DFT results

| Formula | Case | Theory | Remark | Defect binding energy at the domain wall, where positive values favour binding [eV] |
|---|---|---|---|---|
| N substituting for O at the 180° domain wall on (010) in ferroelectric orthorhombic (Pca2_1) Hf0.5Zr0.5O2 | with the tetragonal pattern kept and the polar layers in register, cations ordered in planes that alternate along c, at +1% biaxial strain across the polar axis, charge -1, defect at (0.25, 0.75, 0.25) of the non-polar parent's cell, 3-fold O site, one defect per 53 Å² of wall | LDA on r2SCAN+rVV10 geometries | not checked against measurements; the wall slides freely from some places; the wall is held partway through a step, so it depends on the defects' spacing; uncorrected for its images' field, which can attract the wall | 0.238 |